HSE06 hybrid DFT gives the Si 2p3/2 photoelectron line of tetragonal Sr3SiO5 (P4/ncc) a BE relative to the VBM of 98.82 eV. r2SCAN meta-GGA predicts that the Se 3d photoelectron line of chalcopyrite CuBSe2 (reference: 2H-NbSe2, in space group 194) has a BE relative to the VBM of 55.07 eV, a core-level binding energy shift of 1.97 eV, a core-level binding energy shift due to initial-state effects of 1.28 eV and a screening contribution to the core-level shift of 0.69 eV. r2SCAN meta-GGA predicts that the Y 3d photoelectron line of orthorhombic VYO3 (reference: yttrium, in space group 194) has a BE relative to the VBM of 157.45 eV, a core-level binding energy shift of 1.65 eV, a core-level binding energy shift due to initial-state effects of -0.33 eV and a screening contribution to the core-level shift of 1.98 eV. r2SCAN meta-GGA predicts that the O 1s core level of LaV3O9 (P21/m) (reference: IrO2, in space group 136) has a BE relative to the VBM of 528.01 eV, a core-level binding energy shift of -1.99 eV, a core-level binding energy shift due to initial-state effects of -3.15 eV and a screening contribution to the core-level shift of 1.16 eV. r2SCAN meta-GGA predicts that the As 3d photoelectron line of tetragonal SnZn2SiAs4 (I-4) (reference: arsenic, in space group 166) has a BE relative to the VBM of 40.49 eV, a core-level binding energy shift of -1.21 eV, a core-level binding energy shift due to initial-state effects of -1.48 eV and a screening contribution to the core-level shift of 0.28 eV. HSE06 hybrid DFT predicts that the Si 2p3/2 core level of BaSi4O9 (P-6c2) has a BE relative to the VBM of 99.36 eV. HSE06 hybrid DFT predicts that the O 1s photoelectron line of orthorhombic TaLaO4 (Pbca) has a BE relative to the VBM of 526.51 eV. HSE06 hybrid DFT predicts that the O 1s core level of ScAlO3 perovskite (Pnma) has a BE relative to the VBM of 526.73 eV. r2SCAN meta-GGA predicts that the As 3d photoelectron line of cubic In8As7P (F-43m) (reference: arsenic, in space group 166) has a BE relative to the VBM of 40.14 eV, a core-level binding energy shift of -1.56 eV, a core-level binding energy shift due to initial-state effects of -1.73 eV and a screening contribution to the core-level shift of 0.18 eV. HSE06 hybrid DFT predicts that the Sr 3d5/2 photoelectron line of hexagonal Nb2Sr4O9 (P6_3/m) has a BE relative to the VBM of 129.42 eV. HSE06 hybrid DFT gives the Ga 2p3/2 photoelectron line of wurtzite GaP (P6_3mc) a BE relative to the VBM of 1113.60 eV. r2SCAN meta-GGA gives the O 1s photoelectron line of α-SrSiO3 (reference: IrO2, in space group 136) a BE relative to the VBM of 528.82 eV, a core-level binding energy shift of -1.18 eV, a core-level binding energy shift due to initial-state effects of -3.97 eV and a screening contribution to the core-level shift of 2.79 eV.